{"compound": "a-Ga-Zn-O (cation ratio Ga:Zn = 2:1)", "system": "O atom (bonded to 1 Ga and 2 Zn; 2.70 Å from the defect) at interstitial H (charge -1; as H on metal; nearest metals Zn at 1.6 Å, Zn at 1.7 Å, Zn at 2.4 Å, Zn at 2.8 Å and Ga at 3.5 Å)", "method": "LAK on r2SCAN geometries", "remark": "such values missed their lab check; a learned potential made the glass; usually not the lowest form at this charge; includes a lasting rearrangement of the glass; the sign means little, as η is near 1", "nuclear quadrupole coupling constant C_Q of ¹⁷O [MHz]": -3.28}